DFT results

Calculations on orthorhombic RbAgH$_{2}$Br$_{4}$ (space group I222, No. 23) with HSE06 hybrid DFT yield a calculated energy band gap of 4.29 eV.
With MS-PBEl, we obtain for L10 CrPt (space group P4/mmm, No. 123) a calculated energy band gap of 0.00 eV.
Calculations on tetragonal rubidium vanadium fluoride (Rb$_{2}$VF$_{4}$) (space group I4/mmm, No. 139) with r2SCAN+D3(BJ) yield a calculated energy band gap of 1.91 eV.
Calculations on tetragonal B$_{5}$N$_{4}$As (space group I-4, No. 82) (at the lattice parameters of B$_{5}$N$_{4}$P) with r2SCAN meta-GGA yield a calculated energy band gap of 3.47 eV.
With HSE06 hybrid DFT, we obtain for MgZn5Te6 (space group P3m1) (+0.8% biaxial strain in the (10-10) plane) a calculated energy band gap of 2.17 eV.
Measurements on ZnIn2Te4 (I-4) find a band gap of 1.4 eV (indirect, photoconductivity). Calculations on defect chalcopyrite zinc indium telluride with r2SCAN+rVV10 yield a calculated energy band gap of 1.35 eV.
Calculations on monoclinic barium strontium silver selenide (Ba$_{3}$SrAg$_{4}$Se$_{6}$) (space group Cm, No. 8) with OFR2 yield a calculated energy band gap of 1.28 eV.
Calculations on rhombohedral magnesium cadmium zinc oxide (MgCd$_{2}$Zn$_{3}$O$_{6}$) (space group R3, No. 146) with HISS yield a calculated energy band gap of 3.14 eV.